Calculated properties

r2SCAN+rVV10 run on hydroxylated m-ZrO2(-111) slab with 4.5 bridge-bonded OH per nm² of surface, surface O atom (bonded to H and Zr, and to Zr of the adsorbate; 0.3 Å above the adsorbate-free surface's top heavy atom) beside intact adsorbed Zr(NEtMe)4, 0.75 nm⁻² coverage (remark: a bond of the surface opens) finished: bond length d(O-H) = 0.96 angstrom, bond length d(O-Zr) = 2.17 angstrom, r(O_surf–Zr_ads) = 2.19 angstrom
r2SCAN+rVV10 run on hydroxyl-covered anatase TiO2(001) with a terminal OH density of 4.7 × 10¹⁴ cm⁻², surface O atom (bonded to H and Ti, and to Al of the adsorbate; donating an H bond to O; level with the adsorbate-free surface's top heavy atom) beside intact adsorbed AlMe3, 0.78 nm⁻² coverage (remark: the real surface's full reconstruction is left out; at best metastable, as a reacted form is lower) finished: bond length d(O-H) = 1.02 angstrom, bond length d(O-Ti) = 1.85 angstrom, r(O_surf–Al_ads) = 1.93 angstrom, H···O hydrogen-bond length (as donor) = 1.49 angstrom
r2SCAN+rVV10 run on hydroxylated monoclinic HfO2 (-111) facet with 2.3 terminal OH and 2.3 μ-OH groups per nm², O atom (in Cl3HMoO; bonded to H and Mo, and to Hf of the surface) of the adsorbed product of the step O-MoCl4* + H2O → O-MoCl3(OH)* + HCl (earlier: MoCl5 binds at O-H and loses Cl as HCl), 0.76 nm⁻² coverage (remark: the product may have lower forms) finished: bond length d(O-H) = 0.96 angstrom, bond length d(O-Mo) = 2.15 angstrom, interatomic distance of the O-Hf bond (adsorbate to substrate) = 2.14 angstrom, z − z(top heavy atom of the adsorbate-free surface) = 0.6 angstrom
r2SCAN+rVV10 run on hydroxylated wurtzite ZnO(0001) (5.6 bridging OH/nm²), surface O atom (bonded to H and Zn, and to In of the adsorbate; donating an H bond to O; 0.5 Å above the adsorbate-free surface's top heavy atom) beside the adsorbed product of the step O-InMe(dmp)* + H2O → O-In(OH)(dmp)* + CH4 (earlier: InMe2(dmp) binds at O-H and loses Me as CH4; dmp = 3-dimethylaminopropyl), 0.92 nm⁻² coverage (remark: the slab has an unscreened polarization field; the product may have lower forms) finished: bond length d(O-H) = 0.98 angstrom, bond length d(O-Zn) = 1.97 angstrom, r(O_surf–In_ads) = 2.11 angstrom, H···O hydrogen-bond length (as donor) = 1.84 angstrom
r2SCAN+rVV10 run on hydroxylated bixbyite In2O3(111) surface with 3.4 bridging OH groups per nm², O atom (in HO2; bonded to H and O, and to In of the surface) of the adsorbed product of the step OH* + H2O2 → OOH* + H2O, 0.56 nm⁻² coverage (remark: the product may have lower forms) finished: bond length d(O-H) = 0.97 angstrom, internuclear distance of the oxygen-oxygen bond = 1.47 angstrom, interatomic distance of the O-In bond (adsorbate to substrate) = 2.45 angstrom, z − z(top heavy atom of the adsorbate-free surface) = 0.3 angstrom
r2SCAN+rVV10 run on Ta2O5 (amorphous, 4.7 surface OH per nm²), surface O atom (bonded to H and Ta, and to Zr of the adsorbate; donating an H bond to O; 1.2 Å below the adsorbate-free surface's top heavy atom) beside the adsorbed product of the step O-H* + Zr(NEtMe)4 → O-Zr(NEtMe)3* + HNEtMe, 0.79 nm⁻² coverage (remark: one small patch, and a learned potential made the glass; the surface is metastable, as it has a lower form; the product may have lower forms) finished: bond length d(O-H) = 0.99 angstrom, bond length d(O-Ta) = 2.06 angstrom, r(O_surf–Zr_ads) = 2.11 angstrom, H···O hydrogen-bond length (as donor) = 1.86 angstrom
r2SCAN+rVV10 run on silylated SiO2 (α-cristobalite, (101) face) with 2.4 –OSi(CH₃)₃ and 2.4 residual OH per nm², O atom (in a molecule with no bond to the surface; bonded to H and C; donating an H bond to O) of intact adsorbed CF3COOH, 0.61 nm⁻² coverage (remark: one of several forms of this termination; at best metastable, as a reacted form is lower) finished: bond length d(O-H) = 1.00 angstrom, bond length d(O-C) = 1.31 angstrom, H···O hydrogen-bond length (as donor) = 1.63 angstrom, z − z(top heavy atom of the adsorbate-free surface) = -0.9 angstrom
r2SCAN+rVV10 run on clean (110) surface of tungsten, O atom (bonded to H and S) of intact adsorbed MeSO3H, 0.88 nm⁻² coverage (remark: at best metastable, as a reacted form is lower) finished: bond length d(O-H) = 1.03 angstrom, bond length d(O-S) = 1.55 angstrom, z − z(top heavy atom of the adsorbate-free surface) = 3.2 angstrom